Crystal	Symmetry	System	Theory	Remark	Result
GeSiAs$_2$O	Cc, #9	(010) face, 6.3 Å thick film	GGA-PBEsol	-	mean distance to the nearest neighbour 1.998 Å; distance between the film's outermost nuclei 3.181 Å; shortest distance between two atoms 1.663 Å
LiScS$_2$	P-6m2, #187	(11-20) face, 4.3 Å thick film	GGA-PBEsol	-	electron affinity 3.57 eV
RhAl$_3$	P4/mmm, #123	(110) face, 4.0 Å thick film	WC	-	work function 4.28 eV
GeSb$_2$S$_4$	R3m, #160	Mg replacing Sb (site 1 of 2), 1/8 substitution	rev-vdW-DF2	-	substitution energy -2.53 eV
cubic Laves phase ZrFe$_2$	-	Mo replacing Fe, 1/16 substitution	GGA-PBEsol	-	density of states within about 0.4 eV of the Fermi level 1.007 states/eV per atom; spin polarisation near the Fermi level -12.85 %; net spin moment of the cell 21.03 μB; largest spin moment on one atom 1.741 μB
ferroelectric LiTaO3	R3c	(11-20) surface, 10.3 Å film	DFT-LDA	-	ionization energy 7.08 eV
C	-	N substituting for C in a sheet, 1 in 32	DFT-LDA	doubtful	net spin moment of the cell 0.445 μB; largest spin moment on one atom 0.029 μB
TaMo	Cmmm	-	GGA-PBEsol	-	volume 16.3 Å³/atom